Simulation summary

crystal	space group	case	functional	remark	result
chain-C6 adsorbed on Rh(211)	-	chain-C6: a chain of bare carbon atoms	rev-vdW-DF2	-	net Bader charge on the adsorbate -1.34 e; work function change on adsorption (one adsorbate per 1.07 nm²) 0.11 eV; highest harmonic wavenumber of the adsorbate 1260 cm-1
interstitial chlorine in amorphous indium gallium zinc oxide (In:Ga:Zn = 1:3:2)	-	EF = E_CBM, μ = ½E(Cl2)	HSE06	a learned potential made the glass; not checked against measurements	standard deviation over sites of the formation energy (charge -1) 0.36 eV
PtSi	Pnma	free-standing 1.03 nm diameter [010] nanowire, 20 atoms per repeat, as Pt10Si10	PBEsol on rescaled r²SCAN geometries	not checked against measurements	excess energy over the bulk crystal (0 K) 0.687 eV/atom; excess energy per nominal surface area (0 K) 1.90 J/m²
Mo(110) (clean surface)	-	O atom (bonded to H and C, and to 2 Mo of the surface) of intact adsorbed EtOH, 0.89 nm⁻² coverage	RPBE ΔSCF on r²SCAN+rVV10 geometries	not checked against measurements	core-level O 1s binding-energy shift (relative to O bonded to H and C in gaseous EtOH, after adding the adsorbate-free surface's work function) -0.54 eV